Computed values

| Compound | Symmetry | Case | Functional | Result |
|---|---|---|---|---|
| RbClF2 | C2/m | - | r²SCAN | minimum optical phonon frequency ω_min at the Γ point (imaginary modes negative) 85.12 cm^-1; orientationally averaged electronic relative permittivity εr,∞ 2.098; zero-frequency electronic refractive index (directional average) 1.448 |
| Ta₂Zr₃ | No. 69 | on the lattice of Ta2Nb3 | GGA-PBEsol | minimum optical phonon frequency ω_min at the Γ point (imaginary modes negative) 27.64 cm^-1 |
| SrMgAu₂Sn₂ | No. 164 | on the lattice of SrMgAu2Ga2 | SevenNet-0 (machine-learned potential) | minimum optical phonon frequency ω_min at the Γ point (imaginary modes negative) 46.30 cm^-1 |
| tantalum diboride (TaB₂) | No. 194 | - | GGA-PBEsol | minimum optical phonon frequency ω_min at the Γ point (imaginary modes negative) 92.41 cm^-1 |
| zinc-blende indium phosphide | No. 216 | +2% biaxial strain in the (110) plane, other dimensions held | LDA+SOC | minimum optical phonon frequency ω_min at the Γ point (imaginary modes negative) 285.3 cm^-1 |
| InAlP₂ | No. 31 | - | GGA-PBEsol | minimum optical phonon frequency ω_min at the Γ point (imaginary modes negative) 53.11 cm^-1; mean κ_lat (T = 300 K) 26.89 W m⁻¹ K⁻¹; Tr(κL)/3 at room temperature with zero isotopic mass variance 26.96 W m⁻¹ K⁻¹ |
| linzhiite (iron disilicide) | - | +2% uniaxial strain along [001], other dimensions held | vdW-DF3-opt1 | minimum optical phonon frequency ω_min at the Γ point (imaginary modes negative) 219.5 cm^-1 |
| Al₄P₃N | No. 160 | - | PET-MAD-S 1.6 (machine-learned potential) | minimum optical phonon frequency ω_min at the Γ point (imaginary modes negative) 94.49 cm^-1 |